Task: estimate the ωB97X-D3(BJ) result for gaseous AlCl2(OCH2CF3)⁻ (doublet, anion of: dichloro(2,2,2-trifluoroethoxo)aluminium).
Answer: zero-point energy 1.370 eV

Q: What does GGA-PBEsol give for t-ZrO₂:Sr (P42/nmc) with 3.12% Sr on the cation sublattice and 1.56% charge-compensating V_O on the O sublattice (stress-free, one quasi-random Zr31SrO63 cell) (remark: the same calculation in r2SCAN+rVV10 missed its lab check; functionals disagree widely)?
A: The mean static permittivity (at fixed strain) is 56.5, the lowest principal static permittivity (at fixed strain) is 22.7, the middle principal static permittivity (at fixed strain) is 70.8 and the highest principal static permittivity (at fixed strain) is 76.1.

Q: What does r²SCAN+rVV10//rev-vdW-DF2 give for the reaction CCCCC* → CCC* + C2* on Si-terminated NiSi2(111) (remark: not checked against measurements)?
A: The reaction energy (each species adsorbed separately) is 0.51 eV.

Q: What does optB88-vdW//rev-vdW-DF2 give for the reaction Ru(Me-amd)(CO)* → Ru(Me-amd)* + CO* on Ru(10-11) (Me-amd: N,N'-dimethylacetamidinate) (remark: this method puts whole depositions too far uphill; close to its periodic image, so may depend on the cell's size)?
A: The reaction energy (each species adsorbed separately) is 0.02 eV.

Task: estimate the r2SCAN meta-GGA result for an O atom (bonded to 3 In and 1 Zn; to 2 In and 1 Zn without the defect; 3.91 Å from the defect) at an O vacancy (charge 0; the missing O was bonded to 3 In and 1 Ga; nearest metals In at 1.5 Å, Ga at 1.8 Å, In at 2.6 Å, In at 2.7 Å and Ga at 3.2 Å) in amorphous InGaZnO4 of low density (5.53 g/cm³) (remark: not checked against measurements; a learned potential made the glass; includes a lasting rearrangement of the glass; with the core hole its sign may differ).
Answer: initial-state O 1s binding-energy shift (relative to its element's mean in the defect-free film) -0.39 eV and initial-state O 1s binding-energy shift (relative to the same atom without the defect) -0.14 eV

Task: estimate the r²SCAN+rVV10 result for SiH3(NMe2) adsorbed on bare bixbyite In2O3(111) (coverage 0.56 per nm², intact) (remark: partly dissociated, with a bond stretched by over 18%; at best metastable, as a reacted form is lower in r2SCAN+rVV10).
Answer: shortest bond from adsorbate N to surface In 2.30 Å, shortest bond from adsorbate H to surface In 1.88 Å, shortest bond from adsorbate Si to surface O 1.72 Å, largest change in Si-H bond length on adsorption 0.292 Å, largest change in Si-N bond length on adsorption 0.160 Å and largest change in C-N bond length on adsorption 0.018 Å

Q: What does B3LYP-D4/C-PCM with no outer waters give for CoF₂(OH)(H₂O)⁻ (aq) (tetrahedral, quartet)?
A: The O-H bond length of the most positive H is 0.972 Å, the zero-point energy is 102.5 kJ/mol and the coordination number of Co is 4.

Task: estimate the r2SCAN meta-GGA result for a Zn atom (neighbours O at 1.93, 1.98, 2.02 and 2.07 Å; nearest metal Zn at 2.77 Å; 5.26 Å from the defect) at an O vacancy (charge +1; the missing O was bonded to 4 Zn; nearest metals Zn at 1.7 Å, Zn at 1.9 Å, Zn at 2.1 Å, Zn at 2.5 Å and Zn at 3.4 Å) in amorphous ternary oxide containing gallium and zinc in a mole ratio of 1 to 5 (remark: a learned potential made the glass; this form is never the stable one in HSE06).
Answer: net s spin on the atom (in its PAW sphere) 0.001 electrons, net p spin on the atom (in its PAW sphere) 0.002 electrons and net d spin on the atom (in its PAW sphere) 0.002 electrons

Q: What does DD-r²SCAN + one-dimensional multiphonon theory with HSE06 coupling give for Co in an interstitial position in monoclinic hafnia (net spin 2 μB at charge +1 and 1 μB at charge 0, in a metastable form at charge 0) (remark: a lower electronic state was found; the carrier changes its orbital on the way; from an extrapolated curve; near or past the s-wave limit, so it only shows fast capture; such values missed their lab check badly, and real capture can be far faster)?
A: The direct multiphonon capture cross-section at 300 K (electron capture at charge +1) is 3.3e-13 cm².

Q: What does HSE06 on r²SCAN geometries give for an O atom (bonded to 2 Ga and 1 Zn; 2.41 Å from the defect) at interstitial H (charge -1; as H on metal; nearest metals Zn at 1.6 Å, Zn at 1.7 Å, Ga at 2.8 Å, Zn at 3.3 Å and Ga at 3.3 Å) in amorphous In-Ga-Zn oxide (In:Ga:Zn = 2:1:2) (remark: such values missed their lab check; a learned potential made the glass; usually not the lowest form at this charge; the sign means little, as η is near 1)?
A: The quadrupole coupling C_Q of ¹⁷O is -4.79 MHz.

Q: What does harmonic transition-state theory on rev-vdW-DF2 give for the elementary step AlHBr₂* + * → AlHBr* + Br* on Al₃Ti(110) with Al termination (remark: this method missed its lab check on barriers)?
A: The log10 of the forward rate constant in s⁻¹ (200 °C) is 9.8, the log10 of the forward rate constant in s⁻¹ (300 °C) is 10.3, the log10 of the forward rate constant in s⁻¹ (400 °C) is 10.6, the log10 of the backward rate constant in s⁻¹ (300 °C, per site at unit coverages) is 12.5 and the log10 of the reaction probability per collision from the gas (300 °C) is 0.0.

Task: estimate the ωB97M-V//ωB97X-D3(BJ) result for gaseous Sb(NH2)⁻ (anion of: amidoantimony).
Answer: ground-state spin multiplicity 2

Task: estimate the PBE0-D3(BJ) on a saddle from the learned potential OrbMol-v2 result for the gas-phase ligand exchange Rh(acac)(cod) + Al(CH3)3 → Rh(CH3)(cod) + Al(acac)(CH3)2 (acac: acetylacetonate, cod: 1,5-cyclooctadiene) (remark: not checked against measurements; DFT didn't confirm this saddle).
Answer: transition-state electronic energy relative to the separated reactants (singlet path, step 1 of 2) -60.9 kJ/mol

Q: What does HSE06 (relaxed in HSE06) give for interstitial O in amorphous In-Zn oxide (In:Zn = 1:3) (at a site where it rests at charge 0 as a peroxide ion, with O bonded to Zn at 1.94 Å, Zn at 2.08 Å, Zn at 2.15 Å, and O bonded to Zn at 1.99 Å, Zn at 2.14 Å, Zn at 2.29 Å, Fermi level at the conduction band minimum, against ½O2) (remark: a learned potential made the glass; not checked against measurements, and a related check on crystals missed; one site in one model)?
A: The formation energy (charge 0) is 0.79 eV.

Task: estimate the r2SCAN meta-GGA result for layered hexagonal (held flat) Al0.75Sc0.25N with P on 8.33% of the anion sites (stress-free, one quasi-random Al36Sc12P4N44 cell) (remark: not checked against measurements).
Answer: energy relative to the wurtzite phase 224.6 meV per formula unit

Q: What does r²SCAN-D4//ωB97X-D3(BJ) give for the gas-phase dissociative electron attachment e⁻ + Ti(iPr)Cl3 → TiCl3 + iPr⁻ (remark: not checked against measurements)?
A: The thermochemical threshold energy at 0 K is 2.47 eV.

Task: estimate the rev-vdW-DF2//r²SCAN+rVV10 result for the reaction Ta(NMe2)5 → Ta(NMe2)4* + NMe2* (Ta(NMe2)5 = pentakis(dimethylamido)tantalum) at a full inhibitor layer of acetic acid (bound by AcOH → C2H3O2* + ½ H2; 7.4 per nm²), less one molecule per cell, on bare W(110) (1.48 nm² cell) (remark: not checked against measurements; from a constrained structure, not a true saddle; the inhibitors move aside, over an unknown barrier).
Answer: transition-state energy (relative to the separated reactants) 6.46 eV, activation barrier (from the adsorbed state) 6.97 eV and shift of the transition-state energy by the inhibitor (inhibited less uninhibited surface, each at its best site) 8.49 eV

Task: estimate the PBE0-D3(BJ)/SMD//B3LYP-D4 result for SiH₂F(GeH₃) + H₂O → SiHF(OH)(GeH₃) + H₂ (in water) (undissociated molecules at 1 mol/L in pure water, no explicit solvent) (remark: checked against only a few measurements).
Answer: Gibbs energy of reaction at 25 °C -74.9 kJ/mol

Q: What does ωB97M-V//ωB97X-D3(BJ) give for the gas-phase dissociative ionization e⁻ + Mg(NH2)(NEtMe) → Mg(NH2) + NEtMe⁺ (rearranged) + 2 e⁻ (remark: not checked against measurements)?
A: The thermochemical threshold energy at 0 K is 8.21 eV.

Task: estimate the r²SCAN-D4//ωB97X-D3(BJ) result for the gas-phase ion-pair formation e⁻ + Ag(allyl) → Ag⁺ + allyl⁻ + e⁻ (remark: not checked against measurements).
Answer: thermochemical threshold energy at 0 K 8.61 eV

Q: What does HSE06-D3(BJ)//r²SCAN+rVV10 give for the reaction C2H2(g) → C2H2* (addition to dangling bonds; one C atom bonds to each site) at the two atoms of one dimer (bare Ge and bare Ge) on otherwise H-passivated Si(001)-2×1 surface (2.36 nm² cell) (remark: r2SCAN+rVV10 missed its lab check on barriers)?
A: The activation barrier (from the adsorbed state) is 0.30 eV, the transition-state energy (relative to the separated reactants) is -0.27 eV and the reverse barrier is 1.98 eV.

Q: What does ωB97M-V//ωB97X-D3(BJ) give for the gas-phase dissociative electron attachment e⁻ + Ta(O)Me2 → TaMe2⁻ + O (remark: not checked against measurements; a ground state's spin is unsure)?
A: The thermochemical threshold energy at 0 K is 7.68 eV.

Q: What does B2GP-PLYP-D3(BJ)//ωB97X-D3(BJ) give for dissociative electron capture by CH₃CF=CH₂ in the gas phase to give CH₃CCH₂⁻ and atomic fluorine (parent molecule: 2-fluoropropene) (remark: not checked against measurements)?
A: The thermochemical threshold energy at 0 K is 4.69 eV.

Task: estimate the transition-state theory on rev-vdW-DF2//r²SCAN+rVV10 result for the reaction N-H* + MoO2(acac)2 → N-MoO2(acac)* + Hacac (MoO2(acac)2 = bis(acetylacetonato)dioxomolybdenum) on amorphous Si₃N₄ surface with 4.3 NH₂ nm⁻² and 4.3 NH nm⁻² (2.33 nm² cell, gas at 10 Pa) (remark: this method missed its lab check on sticking probabilities; a lower path may exist; its edge-sharing tetrahedra may be unusually reactive; one patch of a glass that a learned potential made; the slab has a lower form).
Answer: Arrhenius activation energy of the reaction from the adsorbed state (250 °C) 0.58 eV, log10 of the rate constant of the reaction from the adsorbed state in s⁻¹ (250 °C) 7.0, log10 of the reverse rate constant in s⁻¹ (250 °C) 10.0 and log10 of the reaction probability per collision (250 °C) -3.8